Simulation summary

ωB97M-V//ωB97X-D3(BJ) predicts that the product complex of the gas-phase abstraction Si(CH3)3(N(CH3)2) + F → Si(CH3)3(N(CH2)(CH3)) + HF (multiplicity = 2) (remark: not checked against measurements) has a H(298 K) − ΣH(free reactants, 298 K) of -218.7 kJ mol⁻¹.
r²SCAN-D4//ωB97X-D3(BJ) gives the product complex of the gas-phase ligand exchange Ti(N(CH3)2)2Cl2 + Si2H6 → TiH(N(CH3)2)Cl2 + CH3N(CH3)SiH2SiH3 (multiplicity: singlet) (remark: not checked against measurements) a H(298 K) − ΣH(free reactants, 298 K) of 41.7 kJ mol⁻¹.